B3LYP-D4/C-PCM with no outer waters gives the [Fe(CN)4(H2O)2]⁻ anion in water (octahedral, doublet, ligand bound by 4 C; ligand, in any protonation state: cyanide) a shortest bond length from Fe to the ligand's C of 1.914 Å, a longest bond length from Fe to the ligand's C of 1.968 Å, a shortest bond length from Fe to water of 2.024 Å and a longest bond length from Fe to water of 2.029 Å.

B3LYP-D4/C-PCM with no outer waters predicts that aqueous [Fe(CN)3(H2O)3]⁻ (octahedral, quintet, ligand bound by 3 C; ligand, in any protonation state: cyanide) (remark: a species may have a lower form) has a shortest bond length from Fe to the ligand's C of 2.160 Å, a longest bond length from Fe to the ligand's C of 2.179 Å, a shortest bond length from Fe to water of 2.259 Å and a longest bond length from Fe to water of 2.339 Å.